Computed values

According to HSE06, Ga$_3$NPBi (P1) has a cell volume per atom of 19.7 Å³/atom.

At the rigid-ion Morse (force field) level, Mg$_2$Zn$_3$O$_5$ (I$\bar{4}$m2) shows a K$_0$ of 138 GPa.

According to LC-ωPBE, ZrMo2O8 (C2/c) (-1.5% uniaxial strain along [001]) has a computed band-gap energy of 9.79 eV.

At the N12 level, RhTeS2 (C2/m) (+0.8% biaxial strain in the (001) plane) shows a near-Fermi-level density of states (DOS, window half-width ≈ 0.2 eV) of 0.313 states/eV per atom, a mean carrier speed at the Fermi energy of 5.826 10⁵ m/s, an energy relative to the unstrained structure of 1.251 meV per atom and a mean in-plane normal stress in the tension-positive convention of 1.292 GPa.